formula & space group & method & mean density of states in a window of roughly ±0.2 eV centred on E$_F$ [states/eV per atom] & mean carrier speed at the Fermi energy [10⁵ m/s] \\
\hline
PbSnSbBi & R3m & DFT-PBE & 0.534 & 6.479 \\